Computed values

Ga₃Ti₅Zr in P6₃/mcm by r2SCAN meta-GGA -> Ga quadrupolar coupling magnitude 12.6 MHz, position of the highest-frequency peak in the gallium NQR spectrum 7.14 MHz